compound  symmetry  case  functional  volume [Å³ per atom]
Y3AlN  Pm-3m  -0.8% biaxial strain in the (111) plane  TM  21